DFT results

1. M'-type YbTaO$_4$: HSE06 calculated bandgap energy 4.61 eV
2. Cu$_2$CdSiTe$_2$Se$_2$ [C2]: HSE06 calculated bandgap energy 1.32 eV
3. ZnAlON [Pca21]: DD-RSH-CAM with spin-orbit coupling calculated bandgap energy 4.71 eV
4. Sn$_3$Se$_4$ (tin selenide) [R$\bar{3}$m]: HSE06 calculated bandgap energy 0.00 eV